{"formula": "O segregated at the Σ3 (111)[1-10] symmetric tilt grain boundary in fcc Al", "case": "most stable site, one solute atom per 0.83 nm²", "xc": "DFT-r2SCAN", "nearest Al neighbor distance of the O solute [Å]": 1.87, "Bader partial charge of the O impurity atom [e]": -1.93, "O solute Voronoi volume [Å³]": 10.2}
{"formula": "interstitial O at the Σ3 (111)[1-10] symmetric tilt grain boundary in CsCl-type NiAl", "case": "most stable site, one solute atom per 0.57 nm²", "xc": "DFT-r2SCAN", "nearest Al neighbor distance of the O solute [Å]": 1.86, "nearest Ni neighbor distance of the O solute [Å]": 2.01, "Bader partial charge of the O impurity atom [e]": -1.65, "O solute Voronoi volume [Å³]": 9.0}
{"formula": "interstitial O at the Σ7 (321)[-111] symmetric tilt grain boundary in CsCl-type RuAl", "case": "most stable site, one solute atom per 1.00 nm²", "xc": "DFT-r2SCAN", "nearest Al neighbor distance of the O solute [Å]": 1.80, "nearest Ru neighbor distance of the O solute [Å]": 2.14, "Bader partial charge of the O impurity atom [e]": -1.49, "m_Hirshfeld of the O solute [Bohr magnetons]": 0.00, "O solute Voronoi volume [Å³]": 10.5}
{"formula": "interstitial O at the coincidence interface of Al-terminated θ-CuAl2(001) with O-terminated α-quartz SiO2(0001)", "case": "most stable site, one solute atom per 1.08 nm², matched at 3:5 surface cells, rotated by 15°, SiO2 strained by 3.5% and -0.4%", "xc": "DFT-r2SCAN", "remark": "an idealized interface, with no sites tried inside the SiO2; the partner has distorted", "nearest Al neighbor distance of the O solute [Å]": 1.78, "Bader partial charge of the O impurity atom [e]": -1.80, "O solute Voronoi volume [Å³]": 13.8}